| Compound | Case | Theory | Remark | O 1s binding energy relative to the average for oxygen in the defect-free film [eV] |
|---|---|---|---|---|
| amorphous InGaZnO4 with a low mass density of 5.24 g cm⁻³ | O atom (neighbours Ga at 1.91 Å (which has 3 O), Zn at 1.93 Å (4 O), Zn at 2.02 Å (3 O), Zn at 2.09 Å (4 O); 2.68 Å from the defect) at an O vacancy holding one H (charge -1; as H on metal; the missing O was bonded to 1 In, 1 Ga and 1 Zn; nearest metals In at 1.5 Å, Ga at 1.7 Å, Zn at 1.9 Å, Zn at 3.4 Å and Zn at 3.4 Å) | LAK ΔSCF on r2SCAN geometries | not checked against measurements; a learned potential made the glass; metals trap two of the electrons, and in HSE06 such forms are almost never as stable as charge +1; without the cell's charged background, about 0.2 eV higher per unit of positive charge | -0.01 |